Simulation summary

We ran r2SCAN on tetragonal Cd2PAt (I-42d) and found that its mean electron mass is 0.10 electron masses.
When orthorhombic zirconium germanate (Cmmm) is calculated with LDA, the mean electron mass is 0.38 electron masses.